Simulation summary

We ran DFT (LDA) on Mn$_{3}$Pb [No. 221] (remark: not the ground state) and found that its magnetic moment is 2.52 μ_B/atom. We ran rVV10 on ZrNb2ReS8 [P3m1, no. 156] (-0.8% biaxial strain in the (0001) plane) (remark: doubtful: the cells may be in different spin or electronic states, so their differences needn't come from the stated change) and found that its magnetic moment is 0.07 μ_B/atom. We ran hybrid DFT (HSE06) on Mg$_{8}$Ir$_{2}$MnCu [No. 89] (remark: not the ground state) and found that its magnetic moment is 0.41 μ_B/atom. When MnSnN2 [I-42d] is calculated with DFT (r2SCAN) (remark: not the ground state), the magnetic moment is 1.25 μ_B/atom.